At the RPBE level, a regular bond between Si and O near the interface of monoclinic HfO₂(001) on non-crystalline SiO₂ (0.6 Å into the amorphous SiO2 from interface 1, total charge 0, reaction: Si-O + HCl → Si-Cl + H-O) (remark: one path at one site in one model; the bonds that change differ from those named; an end point may not be fully relaxed; not checked against measurements) shows an E_TS − E_IS of 2.19 eV, an energy of the transition state relative to the final state of 0.93 eV and an energy change of the reaction (products minus reactants) of 1.26 eV.

According to r2SCAN+rVV10, a gain peak (mostly the O-H stretch of OH bonded to Ga; the higher in wavenumber of 2 such) in the infrared difference spectrum (after less before, reacting groups only, field normal to the surface, 20 cm-1 line width) of the step O-H* + MoO2Cl2 → O-MoO2Cl* + HCl on GaAs(110) passivated with one OH group on every outermost Ga and one H atom on every outermost As (1.4 nm² per periodic cell) (remark: the product may have lower forms) has a harmonic vibrational wavenumber ν̃ of 3797 1/cm.

According to r2SCAN on HSE06 geometries, a complex of an Al-on-Si substitution and an Al-on-Si substitution in 4H-carborundum (4H polytype, charge 0, spin 1, on the quasi-cubic site of Si and the quasi-cubic site of Si, about Cs symmetry, nucleus: Si with 4 C at 1.86 to 1.90 Å, 3.75 Å from the atom with the most spin) (remark: the ground state is unsure; probably depends on the cell's size; the isotropic part lacks core polarization) has a Fermi-contact hyperfine coupling a for silicon-29 of 7.72 MHz and an anisotropic ²⁹Si hyperfine constant b (A∥ = a + 2b) of -0.27 MHz.

At the r2SCAN meta-GGA level, an O atom (bonded to 3 Ga; 3.55 Å from the defect) at interstitial H (charge -1; as a hydroxyl; nearest metals Ga at 2.5 Å, Ga at 2.5 Å, Ga at 2.7 Å, Ga at 3.2 Å and Ga at 3.2 Å) in Ga₂O₃ in the amorphous phase (remark: such values missed their lab check; a learned potential made the glass; metals trap two of the electrons) shows a ¹⁷O C_Q of 5.46 MHz and an electric field gradient asymmetry parameter of 0.25.

At the HSE06 ΔSCF on r2SCAN+rVV10 geometries level, an O atom (bonded to C, and to Zr of the surface) of intact adsorbed acetone on bare m-ZrO₂(1̄11) surface (coverage 0.75 × 10¹⁴ cm⁻²) (remark: its lab check passed, but had no case like this; a bond of the surface opens) shows an E_B(O 1s) (adsorbate-free surface E_vac = 0, calibrated to one experimental line) of 535.63 eV and an O 1s core-level shift with respect to the substrate line of 0.45 eV.

According to r2SCAN with HSE06 band edges, Ag on Ti's site in Pb2ZrTiO6 (space group R3m) has a maximum stable charge state of 1 e and a lowest stable defect charge state of -3 e.

According to rev-vdW-DF2, an ordered monolayer of the phosphonic acid C4H11O3P (R-PO(OH)2 → RPO3H* + ½ H2, R = butyl) on clean θ-TaN(0001) (Ta-terminated) (3.36 × 10¹⁴ molecules/cm², 1 per cell) (remark: not checked against measurements) has a Φ_bare of 5.27 eV.

At the optB86b-vdW on r2SCAN geometries level, a vanadium-on-Ni substitution in NiAl (nickel monoaluminide) (space group Pm3̄m) (rich limits from the elemental reference phases or the onset of spontaneous vacancy formation, neglecting secondary compound phases) (remark: not checked against measurements) shows a solution energy of V under Ni-rich conditions, relative to bulk V of 1.79 eV and a solution energy of V under Al-rich conditions, relative to bulk V of 0.73 eV.

At the ωB97M-V/C-PCM//B3LYP-D4 level, the SiH(GeH₃)₂-H cluster modelling SiGe, with its Si-H bond oxidized by H₂O₂ + F⁻ in aqueous solution (+3 explicit H2O, [preassociated etchant] = 1 M, stepwise oxidation) (remark: this method missed its lab check) shows a relative Gibbs energy of the pre-reactive complex (25 °C, separated reactants as zero) of 32.4 kJ mol⁻¹, a first transition-state Gibbs energy referenced to infinitely separated reactants (silicon–oxygen bond formation and 2 hydrogen transfers, 25 °C) of 75.3 kJ mol⁻¹, a G(adduct intermediate) − G(separated reactants) at 25 °C of 64.2 kJ mol⁻¹, a G_rel of TS2 (H–O formation + Si–H scission + O–O scission + H transfer, 25 °C, zero at isolated reactants) of 124.7 kJ mol⁻¹ and a free energy of the product complex with respect to the isolated reactants at 25 °C of -385.2 kJ mol⁻¹.

At the r2SCAN+rVV10 level, Pca2₁ Hf₀.₇₅Zr₀.₂₅O₂ with 3.12% Ge on the cation sites (fully relaxed, one Hf₂₃Zr₈GeO₆₄ special quasirandom structure (SQS), single-domain, x_1 along the long axis and x_3 along P, with P referenced to fluorite) shows an electronic (clamped-ion) part of the piezoelectric coefficient e33 of 0.61 C/m2, an internal-relaxation part of the piezoelectric stress coefficient e33 of -2.17 C/m2 and a clamped-ion elastic modulus C33 of 450 GPa.

At the r2SCAN on r2SCAN+rVV10 geometries level, a C atom (in C4H12N2Sn; bonded to 3 H and N; C-N 1.47 Å; one of 2 alike) of reacted Sn(NMe2)4 (split into C4H12N2Sn (on Al and N), C2H6N (on Al and N) and C2H6N (on Al)) on pristine AlN(101̄0) (coverage 0.59 × 10¹⁴ cm⁻²) (remark: other products may be lower) shows a ground-state QTAIM charge of C of 0.34 e, a net Bader charge of the core-ionized carbon atom, core-hole charge included of -0.79 e, an increase in the adsorbate's Bader electron population with the core hole (an overestimate of the charge transfer) of 0.18 and a highest minus lowest initial-state C 1s core-level shift (CLS) among like atoms of 0.25 eV.

At the PBEsol on HSE06 geometries level, a complex of a Ga-on-Al substitution and a N-on-O substitution in sapphire (aluminum(III) oxide) (charge 0, spin 1/2, about C1 symmetry, nucleus: Al with 5 O at 1.86 to 2.00 Å and 1 N at 1.89 Å, 1.89 Å from the atom with the most spin) shows a ²⁷Al quadrupolar coupling constant of -6.26 MHz and a ∫(ρ↑ − ρ↓) dV over the atom's Voronoi cell of 0.002 electrons.

According to HSE06 hybrid DFT, a Re-on-Al substitution in ordered AlSb₀.₁₂₅As₀.₈₇₅ (space group F4̄3m) (ordered alloy, 16e site, 3 As + 1 Sb neighbours at a mean 2.49 Å) (remark: spin-orbit coupling matters here, and is left out; less sure for a partly filled d or f shell; a charge may not be stable) has a (2+/+) double donor level above the valence band of 0.12 eV and a (2+/+) double donor level below the conduction band of 1.55 eV.

At the RPBE//r2SCAN+rVV10 level, the reaction O-H* + InEt3 → O-InEt2* + C2H6 (first ligand exchange) on OH-terminated amorphous InGaZnO₄ (6.9 OH nm⁻²) (A_cell = 1.16 nm²) (remark: not checked against measurements; one patch of a glass that a learned potential made) shows an adsorption energy E_ads of the reactant (negative = exothermic) of 0.17 eV, a net energy change from isolated reactants to isolated products of -1.37 eV, an energy of reaction ΔE_r at the most favourable site studied (reactants and products both separated) of -1.39 eV, a reaction energy from isolated reactants to adsorbed products (before desorption) of -1.00 eV and an energy required to desorb the gaseous product of -0.37 eV.

According to r2SCAN meta-GGA, an O atom (bonded to 1 Ga and 3 Zn; 3.23 Å from the defect) at interstitial H (charge +1; as a hydroxyl; nearest metals Ga at 2.4 Å, Ga at 2.6 Å, Ga at 2.8 Å, In at 3.1 Å and Zn at 3.1 Å) in amorphous InGaZnO_x (In/Ga/Zn molar ratio 2/1/1) (remark: such values missed their lab check; a learned potential made the glass) has a ¹⁷O C_Q of 2.56 MHz and an electric field gradient asymmetry parameter of 0.50.

At the HSE06 hybrid DFT level, Al on Ti's site next to interstitial H in rutile TiO2 (space group P42/mnm) (charge -1, spin 1/2, about C1 symmetry, nucleus: Ti with 6 O at 1.87 to 2.05 Å, 2.89 Å from the atom with the most spin) (remark: not checked against measurements) shows a quadrupole coupling constant eQV_zz/h for titanium-47 of 15.9 MHz and an asymmetry parameter η of 0.21.

According to transition-state theory on ωB97M-V//r2SCAN+rVV10, the reaction O-H* + O-Zr(NMe2)3* → (O)2Zr(NMe2)2* + HNMe2 (later ligand exchange; following O-H* + Zr(NMe2)4 → O-Zr(NMe2)3* + HNMe2; the grafted Zr is bonded to two O of the surface) on hydroxylated monoclinic HfO2(-111), with 2.3 terminal OH and 2.3 bridging OH per nm² (1.31 nm² cell) (remark: r2SCAN+rVV10 missed its lab check on barriers; the products lie above the transition state) has a log10 of the rate coefficient for crossing the barrier, in s⁻¹, at 100 °C of -5.6, a log10 of the rate coefficient for crossing the barrier, in s⁻¹, at 200 °C of -1.8, a log10 of the rate coefficient for crossing the barrier, in s⁻¹, at 300 °C of 0.6 and a log10 of the rate coefficient for crossing the barrier, in s⁻¹, at 400 °C of 2.3.

At the transition-state theory on r2SCAN+rVV10 level, Rh/Pt(100), single adatom at a close-packed step (remark: this method missed its lab check on barriers; functionals disagree on its spin) shows a periphery-diffusion hopping rate per path along the foot of the step at 25 °C of 1.2 s⁻¹, a periphery-diffusion hopping rate per path along the foot of the step at 100 °C of 390 s⁻¹, a periphery-diffusion hopping rate per path along the foot of the step at 250 °C of 290000 s⁻¹ and a periphery-diffusion hopping rate per path along the foot of the step at 400 °C of 1.2e+07 s⁻¹.

At the HSE06 hybrid DFT level, a complex of a La-on-Zr substitution and an O vacancy defect in zircon (ZrSiO₄) (charge -2, spin 1/2, about Cs symmetry, nucleus: La with 7 O at 2.33 to 2.60 Å, part of the defect, 3.49 Å from the atom with the most spin) (remark: hardly checked against measurements for such a metal; the isotropic part lacks core polarization) shows an A_iso(¹³⁹La) of -32.0 MHz and a b(¹³⁹La) (A∥ = a_iso + 2b) of -5.44 MHz.

At the TASK level, Si substituting for Ga near the interface of Al₂O₃ on GaN(0001) (interface 1 (Al₂O₃ on Ga-polar GaN(0001)), 0.9 Å into the GaN) (remark: one site in one model; one charge is only metastable; the same calculation in HSE06 missed its lab check) shows an ε(+1/-1) − E_VBM, GaN of 3.83 eV.

At the rev-vdW-DF2 level, the reaction AlCl3* → AlCl2* + Cl* on Al-terminated θ-CuAl2(001) precovered with 3.8 (Cp) per nm² (slab cell with a surface area of 1.83 nm²) (remark: this method missed its lab check on clean surfaces' barriers; the surface itself rearranges; the layer rearranges into a higher form than its reference, and a lower one may exist; the search may have missed a lower arrangement of the layer; only an estimate, as no saddle converged; it binds differently on the clean surface; the clean surface's cell may differ in width) shows a difference in gas-referenced transition-state energy between the covered and clean surfaces (covered − clean) of 1.68 eV.

According to transition-state theory with Eckart tunneling on ωB97M-V//ωB97X-D3(BJ), the gas-phase protolysis Rh(C2H4)2Cp + CH3CH2OH → Rh(CH3CH2O)(C2H4)2 + CpH (remark: this method missed its lab check on rates) has a log10 P_rxn (per collision, T = 100 °C, high-pressure limit) of -24.8, a log10 P_rxn (per collision, T = 200 °C, high-pressure limit) of -21.0, a log10 P_rxn (per collision, T = 300 °C, high-pressure limit) of -18.4 and a log10 P_rxn (per collision, T = 400 °C, high-pressure limit) of -16.6.

At the ωB97M-V/SMD//B3LYP-D4 level, Si–N bond cleavage in Si(NHSiH₃)₂F-NHSiH₃ (silicon nitride cluster model) via acid hydrolysis with aqueous H₃O⁺ (plus 3 explicit H2O, etchant conc. 1 M, proceeding associatively) (remark: this method missed its lab check) shows a Gibbs energy ΔG at 25 °C of the third intermediate (an adduct) referenced to infinitely separated reactants of 32.1 kJ mol⁻¹ and a G(INT4, adduct) − G(separated reactants) at 25 °C of 6.8 kJ mol⁻¹.

According to harmonic transition-state theory on optB88-vdW//rev-vdW-DF2, the reaction (CH3)3CNH2* → (CH3)3CNH* + H* on Mo(110) precovered with 2.3 (EtCp) per nm² (1.75 nm² cell) (remark: the same calculation in rev-vdW-DF2 missed its lab check on clean surfaces' barriers; any barrier to entering the layer is left out; may be too fast, as any rise to the separated fragments isn't counted) has a log10 of the reactive sticking coefficient at 300 °C, neglecting site blocking by the layer of -3.0.